Computed values

## Lu2SiGe (Pmn21), on the lattice of Ce2SiGe
DFT-LDA results
electronic DOS in a window of about ±0.2 eV centered on the Fermi energy: 0.457 states/eV per atom

## platinum telluride Pt3Te2, 2D form, +2% in-plane biaxial strain
GGA-PBE results
remark: doubtful
electronic DOS in a window of about ±0.2 eV centered on the Fermi energy: 0.350 states/eV per atom

## copper sulfide CuS2 (Cmcm), at 20 GPa
rev-vdW-DF2 results
electronic DOS in a window of about ±0.2 eV centered on the Fermi energy: 0.405 states/eV per atom

## YCd3 (Fm-3m), at 4 GPa
DFT-LDA results
electronic DOS in a window of about ±0.2 eV centered on the Fermi energy: 0.295 states/eV per atom
⟨v_F⟩: 8.741 10⁵ m/s